DFT results

1. alpha-cristobalite SiO2 (101) surface carrying 4.9 × 10¹⁴ single silanols/cm², band of the O-H stretch of weakly hydrogen-bonded OH bonded to Si (the higher in wavenumber of 2 such; one mode per cell) at the reacting site after the step Hf-O-H* + HfCl4 → Hf-O-HfCl3* + HCl (earlier: HfCl4 binds at O-H and loses Cl as HCl, then H2O replaces the grafted group's Cl with OH, releasing HCl (three times)), 1.6 nm² cell: r2SCAN+rVV10 (remark: the product may have lower forms) average length of the bonds undergoing the stretching vibration 0.968 Å, Cartesian harmonic force constant k coupling the two atoms along their bond 46.7 eV/Å², dHB(H···Cl) 2.43 Å
2. (-111) facet of monoclinic HfO2 hydroxylated to 2.3 terminal and 2.3 bridging OH sites per nm², band of the antisymmetric W-F stretch of F bonded to W (one mode per cell) at the reacting site after the step O-H* + WF6 → O-WF5* + HF, 1.3 nm² cell: rev-vdW-DF2 (remark: the product may have lower forms) average length of the bonds undergoing the stretching vibration 1.864 Å